Simulation summary

At the DFT-r2SCAN level, Sr2ZnO2Cl2 (I4/mmm) shows a minimum zinc–oxygen bond distance d<sub>min</sub> of 2.03 angstrom, a minimum strontium–oxygen bond distance d<sub>min</sub> of 2.61 angstrom and a minimum zinc–chlorine bond distance d<sub>min</sub> of 2.77 angstrom.
According to DFT-r2SCAN, Ir<sub>5</sub>Zr<sub>4</sub>Mg (P4/mmm) has a minimum zirconium–iridium bond distance d<sub>min</sub> of 2.77 angstrom and a minimum magnesium–iridium bond distance d<sub>min</sub> of 2.82 angstrom.
At the DFT-r2SCAN level, Al<sub>2</sub>RhTa (P4/mmm) shows a minimum rhodium–aluminum bond distance d<sub>min</sub> of 2.55 angstrom and a minimum tantalum–aluminum bond distance d<sub>min</sub> of 2.85 angstrom.
At the DFT-r2SCAN level, Au3In2Sn2 (C2/m) shows a minimum gold–tin bond distance d<sub>min</sub> of 2.78 angstrom and a minimum gold–indium bond distance d<sub>min</sub> of 2.81 angstrom.